* MoSSe (#164), sheet, 3L: r2SCAN calculated smallest direct gap 1.712 eV
* NiSi2 (Fm-3m), Fe substituting for Ni, 1 in 8: r2SCAN electronic DOS in a window of about ±0.4 eV centered on the Fermi energy 0.186 states/eV per atom
* Ru₂Co₃Rh (#156): PBEsol electronic DOS in a window of about ±0.4 eV centered on the Fermi energy 1.370 states/eV per atom, spin polarisation in the vicinity of the Fermi level -16.17 %, maximum site-projected spin moment 1.427 μ_B
* HfZrTi₂O₈ (#35), P_O center (site 2 of 4), x_P = 3.12%: PBE total spin moment per cell 1 μ_B, maximum site-projected spin moment 0.794 μ_B
* LiCuO (I4/mmm), (110) surface, 6.0 Å film: PBE calculated smallest direct gap 1.717 eV
* 3R-MoS2 (R3m), sheet, 1 layer: HSE06@PBE CBM depth below vacuum 3.81 eV; vs lab value: MoS2 (P63/mmc): electron affinity = 4 eV
* Al₂PSb(11-20) surface (#156), 14.3 Å thick: PBEsol ionisation energy 4.75 eV
* CuSn₄(010) surface (#68), 6.0 Å thick: r2SCAN E_surf 0.37 J/m^2
* Ga₂AlP₂As (#8): SevenNet-0 (machine-learned potential) volume per atom 21.7 Å3/atom
* SnSi₂Ge₃ (#156), P_Ge center (next to 1 Ge and 3 Sn), 1 of 12 replaced: r2SCAN (remark: doubtful) electronic DOS in a window of about ±0.4 eV centered on the Fermi energy 0.164 states/eV per atom
* PbSb2O6-type SrSb₂O₆(10-11) surface, 7.0 Å thick: LDA ionisation energy 6.91 eV
* NaLiCl2 (P4/mmm), (110) surface, 5.4 Å film: revPBE (remark: doubtful: it includes the strain energy of another functional's geometry) E_surf 0.01 J/m^2
* fcc Cu(111) surface, 16.4 Å thick: PBEsol work function 4.94 eV; vs lab value: work function = 4.94 eV (single crystal, (111) face, clean surface)
* MgAg₂(001) surface (#63), 9.5 Å thick: PBEsol (remark: doubtful: the k-mesh, or the interpolation on it, may be too coarse) work function 4.23 eV
* ZrTiSi₂(010) surface (#11), 5.5 Å thick: PBE work function 3.87 eV
* Al₂CTe (#160): PBE+D3(BJ) (remark: doubtful: it includes the strain energy of another functional's geometry) E_f 0.06 eV atom⁻¹